First-principles data

Q: What does r2SCAN+rVV10 give for PuCaCs₂I₆ (#225)?
A: The theoretical smallest direct gap is 0.41 eV.

Task: estimate the HSE06 result for Co₃Te₄ (#227).
Answer: theoretical smallest direct gap 1.14 eV

Q: What does HSE06 give for TiAgLiF₆ (#163)?
A: The theoretical smallest direct gap is 4.19 eV and the theoretical band gap including spin-orbit coupling is 4.08 eV.

Task: estimate the HSE06 result for NbO2Br (Pnma).
Answer: theoretical smallest direct gap 2.83 eV and theoretical band gap including spin-orbit coupling 2.70 eV

Q: What does HSE06 give for ordered CdSe₀.₂S₀.₈ (#160)?
A: The theoretical smallest direct gap is 1.71 eV, the theoretical band gap including spin-orbit coupling is 1.59 eV and the theoretical minimum direct band gap with spin-orbit coupling is 1.59 eV.

Task: estimate the HSE06 result for ReCs₂Cl₄F₂ (#12).
Answer: theoretical smallest direct gap 3.00 eV

Q: What does HSE06 give for Y₂CS (#194)?
A: The theoretical smallest direct gap is 0.98 eV and the theoretical band gap including spin-orbit coupling is 0.65 eV.

Q: What does r2SCAN+rVV10 give for IrInSe₃ (#5)?
A: The theoretical smallest direct gap is 0.36 eV and the theoretical band gap including spin-orbit coupling is 0.14 eV.